{"compound": "gaseous Ge(OEt)", "system": "name: ethoxogermanium", "method": "ωB97M-V//ωB97X-D3(BJ)", "remark": "not checked against measurements", "vertical ionization energy [eV]": 6.75, "adiabatic IE [eV]": 6.31, "vertical electron affinity (VEA) [eV]": 0.44, "adiabatic EA [eV]": 0.61, "anion vertical electron detachment energy (VEDE) [eV]": 0.74}
{"compound": "zirconium(III) nitride", "space_group": "No. 225", "system": "Ru impurity, rich limits from the elemental reference phases or the onset of spontaneous vacancy formation, neglecting secondary compound phases", "method": "DFT-r2SCAN", "remark": "this method missed its lab check", "activation energy for N-vacancy-mediated diffusion at equilibrium under Zr-rich conditions, referenced to the most stable site [eV]": 3.10, "equilibrium activation energy Q for diffusion via N vacancies in the N-rich limit, measured from its lowest-energy site [eV]": 8.94}
{"compound": "reaction Ti(N(CH3)2)3Cp(NH)* + H* → Ti(N(CH3)2)2Cp(NH)* + HN(CH3)2* on N/Ti-terminated TiN(100)", "method": "harmonic transition-state theory on rev-vdW-DF2", "remark": "this method missed its lab check on barriers; a lower path, on which other bonds change too, may exist", "log10 of the forward rate constant in s⁻¹ at 200 °C, per site at unit coverages": 6.0, "log10 of the forward rate constant in s⁻¹ at 300 °C, per site at unit coverages": 7.2, "log10 of the forward rate constant in s⁻¹ at 400 °C, per site at unit coverages": 8.0, "common logarithm of the rate constant of the back reaction in s⁻¹ per site, at 300 °C and unit coverages": -10.4}
{"compound": "hcp Ru", "space_group": "P63/mmc", "system": "Mn on Ru's site", "method": "RPBE", "site-projected magnetic moment at the solute, μ_solute [Bohr magnetons]": 2.2, "defect-induced change in total magnetic moment [Bohr magnetons]": 1.4}
{"compound": "α-quartz SiO2", "space_group": "P3221", "system": "Hg on Si's site, net spin 0 μB at charge 0 and 1 μB at charge -1, in a metastable form at charge 0", "method": "DFT-HSE06", "remark": "a lower electronic state was found; such values missed their lab check", "PL band width W(0 K) for electron capture by the 0 state [eV]": 0.49, "luminescence band width at 0 K for capture of a hole by the defect with charge -1 [eV]": 0.49}
{"compound": "Y substituting for Hf at the 180° domain wall on (010) in ferroelectric orthorhombic (Pca2_1) Hf0.5Zr0.5O2", "system": "wall preserving the tetragonal pattern and polar-layer registry, alternating cation layers stacked along c, defect of charge -1 at (0, 0, 0) in the nonpolar parent cell, one per 53 Å² of wall, oxygen shifting only within its metal tetrahedron as the wall advances", "method": "r²SCAN on r²SCAN+rVV10 geometries", "remark": "not checked against measurements", "domain-wall motion barrier without the defect, for the same wall area [eV]": 0.158}
{"compound": "polar Pca2₁ phase of ZrO2 with 6.25 cat.% Mg and compensating vacancies on 3.12% of O sites", "system": "(111) film, 0% biaxial strain, Zr30Mg2O62 SQS cell, single domain, axis 1 = long axis, axis 3 ∥ P (fluorite reference)", "method": "r²SCAN+rVV10", "e33 (clamped-ion) [C/m²]": 0.53, "e33 (internal-strain contribution) [C/m²]": -0.93, "elastic constant C33 without internal-strain relaxation [GPa]": 431}
{"compound": "Y- and Ta-codoped o-Hf0.5Zr0.5O2 (Pca2₁), Y at 6.25% and Ta at 6.25% of the cation sublattice", "system": "fully relaxed (zero stress), one Hf14Zr14Y2Ta2O64 SQS realization, single ferroelectric domain, Voigt axes 1 ∥ long lattice vector and 3 ∥ P counted from fluorite", "method": "DFT-r2SCAN", "remark": "not checked against measurements", "d33 piezoelectric coefficient [pm/V]": -1.8, "d31 piezoelectric coefficient [pm/V]": -4.3, "d32 piezoelectric coefficient [pm/V]": -2.1, "d15 piezoelectric coefficient [pm/V]": -3.6, "d24 piezoelectric coefficient [pm/V]": 7.9, "effective d33,f of a film clamped by its substrate, along c [pm/V]": -3.71}